Zr37N38 (R-3, rhombohedral) / r2SCAN / net magnetization: 0.00 μB per atom
TiGeF6 (R3) / r2SCAN / net magnetization: 0.00 μB per atom
Sr3AlN3 (C2/m, monoclinic) / r²SCAN+rVV10 / net magnetization: 0.00 μB per atom
Cs2MgBr4 (I4/mmm) / r²SCAN+rVV10 / net magnetization: 0.00 μB per atom